Calculated properties

Q: What does r2SCAN give for Mg2CuSi2 in C2/m?
A: The bare Drude plasma energy is 4.61 eV, the minimum unscreened plasma energy over polarizations is 3.53 eV, the lowest plasmon energy is 15.73 eV, the solar absorptance of an opaque sample is 46 %, the visible light transmittance of a 10 nm film is 21 % and the bandwidth of hyperbolic dispersion is 0.16 eV.

Task: estimate the r2SCAN result for GaPt8Fe2 in C2/m.
Answer: magnetization 0.62 T and electron spin polarisation at εF -33 %

Q: What does r2SCAN+rVV10 shifted to the HSE06 gap give for C20H28Cu3N4O16 in P-1?
A: The energy at which direct absorption first reaches 1 per micrometre is 4.02 eV, the computed absorption edge offset above Eg is 0.01 eV, the energy at which direct absorption first reaches 10 per micrometre is 4.49 eV, the 589 nm absorption coefficient due to k-conserving transitions is 0.00 per μm and the maximum theoretical PV efficiency for a 0.5-micrometer-thick absorber (direct absorption only) is 0.0 %.

Q: What does r2SCAN give for LaGa3Ge in Cmcm?
A: The La 5d partial density of states at the Fermi level per eV per La atom is 0.43, the La 4f partial density of states at the Fermi level per eV per La atom is 0.14, the Ga 4s partial density of states at the Fermi level per eV per Ga atom is 0.11, the Ga 4p partial density of states at the Fermi level per eV per Ga atom is 0.18, the Ge 4s partial density of states at the Fermi level per eV per Ge atom is 0.068 and the Ge 4p partial density of states at the Fermi level per eV per Ge atom is 0.28.

Task: estimate the r2SCAN result for Mn2N in P-31m.
Answer: computed bandgap energy 0.0 eV

Task: estimate the r2SCAN result for Ni4PrB in P6/mmm.
Answer: Pr 5d partial density of states at the Fermi level per eV per Pr atom 0.35, Ni 3d partial density of states at the Fermi level per eV per Ni atom 0.34 and B 2p partial density of states at the Fermi level per eV per B atom 0.20

Task: estimate the r2SCAN result for AuV4C2As in P-6m2.
Answer: density of states at the Fermi level 0.67 per eV per atom

Task: estimate the r2SCAN result for Na2Cu2SnS4 in C2/m.
Answer: ε2 at 0.5 eV excluding the intraband (Drude) term 0.58, ε2 at 0.75 eV excluding the intraband (Drude) term 1.7, ε2 at 1 eV excluding the intraband (Drude) term 1.7, ε2 at 1.25 eV excluding the intraband (Drude) term 4.4, ε2 at 1.5 eV excluding the intraband (Drude) term 7.4 and ε2 at 2 eV excluding the intraband (Drude) term 4.7

Task: estimate the r2SCAN+rVV10 result for Bi2Sn2Au3 in C2/m.
Answer: modulus of elasticity in shear 19.2 GPa, Young's modulus of elasticity 52.8 GPa, lateral contraction ratio ν 0.37, crystal density 11.6 g/cm^3, bulk modulus of elasticity 67.2 GPa and A^U 0.48

Q: What does r2SCAN give for ThTl3F7 in Cmcm?
A: The n(Tl 6s) per atom summed over filled states is 1.8, the barycentre of the filled part of the Tl 6s band referenced to the valence band edge Ev is -2.49 eV, the n(Tl 6p) per atom summed over filled states is 0.5, the barycentre of the filled part of the Tl 6p band referenced to the valence band edge Ev is -3.36 eV, the n(Th 6d) per atom summed over filled states is 1.1 and the barycentre of the filled part of the Th 6d band referenced to the valence band edge Ev is -4.44 eV.

Task: estimate the HSE06 result for Am2CuRbS4 in Cmcm.
Answer: computed Eg (direct) 0.67 eV

Task: estimate the r2SCAN result for YLaO3 in Ibca.
Answer: effective mass of electrons 0.64 mₑ

Q: What does r2SCAN+U give for Fe4P3O15H3 in C2/c?
A: The hydrostatic pressure coefficient of the energy gap is 14.2 meV/GPa, the computed hydrostatic deformation potential of the gap (dE_g/dlnV) is -1.20 eV, the computed direct band gap deformation potential ∂Eg,dir/∂ln V is -1.43 eV, the volume dependence of the magnetic moment, ∂ln m/∂ln V is 0.04 and the bulk modulus of elasticity is 84.7 GPa.

Task: estimate the r2SCAN result for GaIrRhLa2 in P4/nmm.
Answer: perceptual lightness L* 78, a* 1, CIELAB yellow-blue coordinate b* 1 and chroma (C*ab) 2

Task: estimate the r2SCAN result for GaTi4N2S in P-6m2 (remark: metallic, and in good metals electrons carry most of the heat).
Answer: electronic thermal conductivity from the Wiedemann–Franz law at 300 K 22 W/(m K), K/G 1.48, speed of longitudinal sound waves 7.93 km/s, transverse sound velocity 4.72 km/s, mean sound speed 5.23 km/s, Debye temp. 670 K and minimal lattice thermal conductivity (k_min) 1.8 W/(m K)

Q: What does r2SCAN give for NiCo6Fe2Y3 in R-3m?
A: The mean atomic volume is 15 Å³/atom.

Task: estimate the r2SCAN result for Y2MnPt3Ga4 in P-4m2.
Answer: net spin moment 0.0 μB per atom

Task: estimate the r2SCAN result for Pd6MnMg in I4mm.
Answer: mean atomic volume 15 Å³/atom

Q: What does r2SCAN give for Ba3H5I in Cmcm?
A: The main component Vzz of the EFG tensor at I is -4.91 ×10²¹ V/m², the electric field gradient asymmetry η at the iodine nucleus is 0.78, the I quadrupolar coupling constant CQ (absolute value) is 81.7 MHz and the I NQR frequency ν_NQR (highest line) is 22.4 MHz.

Task: estimate the HSE06 result for RhLiCsF6 in P312.
Answer: computed Eg (direct) 2.35 eV

Q: What does r2SCAN give for Cr5Mo3 in Cmmm?
A: The plasma energy ħω_p is 4.61 eV, the Fermi velocity vF (rms) is 6.23 ×10⁵ m/s, the bulk resistivity × electron mean free path is 15.1 ×10⁻¹⁶ Ω m², the minimum plasma frequency is 4.39 eV, the highest plasma frequency ωp in any direction is 4.75 eV and the ρ × λ (best axis) is 14.3 ×10⁻¹⁶ Ω m².

Task: estimate the r2SCAN result for Ga2AuPd in C2/m.
Answer: n(Pd 4d) per atom summed over filled states 9.3, occupied Pd 4d band centre relative to EF -3.70 eV, n(Au 5d) per atom summed over filled states 9.5, occupied Au 5d band centre relative to EF -5.34 eV, n(Ga 4s) per atom summed over filled states 1.3 and occupied Ga 4s band centre relative to EF -6.40 eV

Task: estimate the r2SCAN result for Sr8Li in I4/mmm.
Answer: interstitial electron count per f.u. 1.15

Q: What does r2SCAN give for NdNaO2 in I41/amd?
A: The mean atoms-in-molecules (AIM) basin volume for Na is 8.8 Å3, the mean atoms-in-molecules (AIM) basin volume for Nd is 17.2 Å3 and the mean atoms-in-molecules (AIM) basin volume for O is 17.9 Å3.